Simulation summary

Formula; Symmetry; Method; Result
Ti4CN2; I-4m2; SOGGA; mean density of states in a window of roughly ±0.2 eV centred on EF 0.648 states/eV per atom
Al2BN2P; Imm2; PET-OMat-S (machine-learned potential); volume per atom 11.3 Å³ per atom